At the DFT (r2SCAN) level, Ca3Zr2SnN6 [C2/m] shows an energy of formation of -1.33 eV/atom.
According to DFT (r2SCAN), YCo₃Zn₂ [P6/mmm] has an energy of formation of -0.17 eV/atom.
At the r²SCAN+rVV10 level, La₈P₃Te₄Se [R3̄m] shows an energy of formation of -1.96 eV/atom.
According to DFT (r2SCAN), CaAgAlF₆ [P3̄1c] has an energy of formation of -3.36 eV/atom.
According to r²SCAN+rVV10, CaTeS₂Br [P2₁/m] has an energy of formation of -1.09 eV/atom.
According to r²SCAN+rVV10, CsGdHgSe3 [Cmcm] has an energy of formation of -1.45 eV/atom.
According to DFT (r2SCAN), Ti₄ZnGaN₂ [P6̄m2] has an energy of formation of -1.24 eV/atom.
According to r²SCAN+rVV10, InGaThCl₆ [P3̄1c] has an energy of formation of -1.77 eV/atom.
At the r²SCAN+rVV10 level, C₁₃H₁₈N₈ [P1̄] shows an energy of formation of -0.07 eV/atom.
At the DFT (r2SCAN) level, SrHgCdF₆ [P3̄1c] shows an energy of formation of -2.70 eV/atom.
At the r²SCAN+rVV10 level, C₆H₁₂CuN₂O₈ [Fdd2] shows an energy of formation of -0.77 eV/atom.
At the DFT (r2SCAN) level, Y6CoRh2 [P21/c] shows an energy of formation of -0.42 eV/atom.
According to r²SCAN+U, K₂Fe₂NpO₆ [Cm] has an energy of formation of -2.15 eV/atom.
According to DFT (r2SCAN), Sc₄Ni₂Pd [R3̄m] has an energy of formation of -0.48 eV/atom.
According to DFT (r2SCAN), RhPt₄Cu₇ [P3̄m1] has an energy of formation of -0.10 eV/atom.
At the DFT (r2SCAN) level, Y₄Sc₂C₃S₃ [C2/c] shows an energy of formation of -1.49 eV/atom.
At the DFT (r2SCAN) level, NiIr₂Sn₄ [R3̄m] shows an energy of formation of -0.23 eV/atom.
At the DFT (r2SCAN) level, CaSc₂Ru [P4/mmm] shows an energy of formation of -0.30 eV/atom.
According to DFT (r2SCAN), Ba3SrTe2O9 [P-3m1] has an energy of formation of -2.31 eV/atom.
At the DFT (r2SCAN) level, Y₂Ti₄Ga₃N₃ [C2/c] shows an energy of formation of -1.34 eV/atom.
At the DFT (r2SCAN) level, TiV2Pd [P42/mmc] shows an energy of formation of -0.22 eV/atom.
At the DFT (r2SCAN) level, Pd₆Cu₅P [Immm] shows an energy of formation of -0.23 eV/atom.
According to r²SCAN+rVV10, SrLaAuTe₂Se [Cmcm] has an energy of formation of -1.55 eV/atom.
According to DFT (r2SCAN), Mg₃Ti₂VN₆ [P1̄] has an energy of formation of -1.43 eV/atom.
According to r²SCAN+U, MnOF [Imma] has an energy of formation of -2.36 eV/atom.
According to DFT (r2SCAN), CsNbO(SO₄)₂ [Pnma] has an energy of formation of -1.98 eV/atom.
At the DFT (r2SCAN) level, La5As2O10Br [C2/m] shows an energy of formation of -3.09 eV/atom.
At the r²SCAN+U level, CaLaNiFeO₆ [Pc] shows an energy of formation of -2.36 eV/atom.
At the r²SCAN+rVV10 level, C₈HKN₄O₂ [P2₁/c] shows an energy of formation of -0.20 eV/atom.
According to r²SCAN+U+rVV10, Na₆VI₈ [Fm3̄m] has an energy of formation of -1.32 eV/atom.
At the DFT (r2SCAN) level, Cu₂InSe₃ [Cc] shows an energy of formation of -0.45 eV/atom.
According to DFT (r2SCAN), Sr₁₀Mg₅W₄MoO₃₀ [P1̄] has an energy of formation of -3.00 eV/atom.